| Compound | Symmetry | System | Functional | Remark | Defect formation energy E^f for a mid-gap Fermi level [eV] |
|---|---|---|---|---|---|
| lithium tetrafluoroaurate (LiAuF4) | C2/c | Li monovacancy (VLi), at the defect's most favorable μ limit | r2SCAN with HSE06 band edges | further charges may be stable | 0.46 |